{"formula": "OII-hafnium dioxide", "case": "-3% axial strain along [010] at fixed cross-section", "experimental value": "HfO2 (phase not stated): band gap = 6.0 eV (gate oxide)", "xc": "HSEsol", "calculated energy band gap [eV]": 4.59}